rhombohedral Mn1 O3 Zn1 (R32), praseodymium atom occupying a manganese lattice site, site fraction 1/8; HSE06; total magnetization of the cell 2 μB; highest spin moment of any atom 2.570 μB
Ta4Si3C (Pm-3m); PBE; DOS near E<sub>F</sub> (about ±0.4 eV) 0.528 states/eV per atom; VRH shear modulus G 89.43 GPa; Hill-averaged Young's modulus 230.6 GPa; max. Γ phonon freq. (computed cell) 429.6 cm⁻¹; Voigt-Reuss-Hill Poisson ratio ν<sub>VRH</sub> 0.289; longitudinal wave velocity of the polycrystalline aggregate 5.263 km/s
SnO (Pmn21), sheet, 2 layers; r2SCAN+D3(BJ); EA 3.04 eV [experiment: SnO (P4/nmm): electron affinity 3.8 eV (printed film about 4 nm thick, UPS)]
trigonal In1 N3 Sc1 Y1 (P3m1); PBE; electron effective mass 0.48 m_0
zinc-blende InAs (F-43m), neutral As vacancy, 32-atom cell, As-rich; PBEsol (remark: doubtful: it includes the strain energy of another functional's geometry); E<sub>f</sub> 2.86 eV
tetragonal Nb1 W2 (I4/mmm); PBE; lattice parameter along the a axis 3.217 angstrom; cell length c 9.688 angstrom; density ρ 15.26 g/cm^3; average nearest-neighbour interatomic distance 2.771 angstrom; minimum atomic pair distance r<sub>min</sub> 2.753 angstrom
Al8AsP3Bi4 (R3m); PBE; ΔE<sub>mix</sub> vs. R3m Al<sub>2</sub>AsBi and R3m Al<sub>2</sub>PBi 1.128 meV atom⁻¹
rhombohedral Bi2 Fe1 La1 O6 (R3); PBEsol (remark: doubtful); theoretical width of the largest electronic gap close to E<sub>F</sub> 0.996 eV; theoretical electronic gap between occupied and empty levels 0.996 eV
tetragonal Pb3 S1 Se1 Te1 (I4mm), (100) facet, thickness t = 6.5 Å; PBE; EA 3.94 eV
KSb2 (C2/m), (010) surface, 8.4 Å film; HSE06@PBE; theoretical minimum direct energy gap 0.692 eV
SiO2 (P6222); PBE; theoretical energy gap 5.67 eV [experiment: SiO2 (phase not stated): band gap 9.0 eV (300 K)]
RuO2 (P42/mnm), (001) surface, 6.2 Å film; SevenNet-l3i5 (machine-learned potential); surface energy γ 1.89 J/m²
monoclinic ordered Ge<sub>0.25</sub>Si<sub>0.75</sub>O<sub>2</sub> (C2), boron atom occupying a silicon lattice site (site 2 of 2), site fraction 1/6; PBE; total magnetization of the cell 1 μB; highest spin moment of any atom 0.223 μB
rhombohedral Li1 Na1 O6 Ta2 (R3); PBEsol; E<sub>form</sub> -2.80 eV/atom
orthorhombic O6 Si2 Ti1 (C222); SevenNet-l3i5 (machine-learned potential); mean atomic volume 16.0 Å^3/atom
NiCuSb2 (P-3m1), neutral Sb vacancy, 36-atom cell; r2SCAN; DOS near E<sub>F</sub> (about ±0.4 eV) 0.389 states/eV per atom
Ga4 In2 S1 Se3 Te2, two-dimensional structure; revPBE; theoretical energy gap 1.92 eV
WC-type TaC (P-6m2), (11-20) facet, thickness t = 4.5 Å; PBEsol; average nearest-neighbour interatomic distance 2.096 angstrom; slab thickness d between the centres of the outermost atoms 2.769 angstrom; minimum atomic pair distance r<sub>min</sub> 2.043 angstrom
trigonal Hf1 Se1 Te1 (P3m1), two-dimensional structure, 5 ML; PBE+D3(BJ) (remark: doubtful); E<sub>vac</sub> − E<sub>F</sub> 4.85 eV
Ba3CdInSb4 (Cm); SevenNet-0 (machine-learned potential); VRH shear modulus G 8.48 GPa; Hill-averaged Young's modulus 22.81 GPa; max. Γ phonon freq. (computed cell) 123.2 cm⁻¹
tetragonal Si1 Zr2 (I4/mcm); PBE (remark: doubtful: it includes the strain energy of another functional's geometry); E<sub>form</sub> -0.78 eV/atom [experiment: formation enthalpy -210 kJ/mol, or -0.724 eV/atom (298 K)]
Ag1 O1 P1 Th1, (100)-cut slab, around 8 Å in thickness, indices relative to the ordered structure's axes, outermost Th exchanged for Hf; LDA; EA 4.05 eV
tetragonal Ca1 O6 Sr1 Ti1 Zr1 (I-4); PBEsol (remark: doubtful: it includes the strain energy of another functional's geometry); E<sub>form</sub> -3.28 eV/atom
hexagonal Li1 Zn3 (P6<sub>3</sub>/mmc), silver atom occupying a zinc lattice site, 16.7% Ag doping; optB86b-vdW; DOS near E<sub>F</sub> (about ±0.4 eV) 0.271 states/eV per atom
InGaSe2 (P63mc), under -1.5% of biaxial strain in the (0001) plane; PBE+D3(BJ); lattice parameter along the a axis 3.831 angstrom; cell length c 16.61 angstrom
trigonal C1 Ge3 (P3m1), (11-20) facet, thickness t = 5.4 Å; r2SCAN; E<sub>vac</sub> − E<sub>F</sub> 4.96 eV
In2GaAl2As5 (R3m), (11-20) surface, 6.3 Å film; LDA; E<sub>vac</sub> − E<sub>VBM</sub> 5.23 eV
orthorhombic Pb1 Se1 (Cmcm), tellurium atom occupying a selenium lattice site, site fraction 1/12; r2SCAN+rVV10; theoretical width of the largest electronic gap close to E<sub>F</sub> 1.073 eV; theoretical electronic gap between occupied and empty levels 1.073 eV [experiment: undoped Pb1 Se1 (cubic, Fm-3m): band gap 0.27 eV (300 K)]
orthorhombic Co2 Si1 (Pnma), (001) facet, thickness t = 10.5 Å; PBEsol; surface energy γ 2.65 J/m²
orthorhombic Cu1 Sn4 (Ccce); r2SCAN; DOS near E<sub>F</sub> (about ±0.2 eV) 0.425 states/eV per atom
YTh3 (Pm-3m), neutral Y vacancy, 32-atom cell; r2SCAN; DOS near E<sub>F</sub> (about ±0.4 eV) 1.536 states/eV per atom
YSc2In2N5 (C2/m); PBE (remark: doubtful); orientationally averaged effective hole mass (harmonic average) 0.744 m_0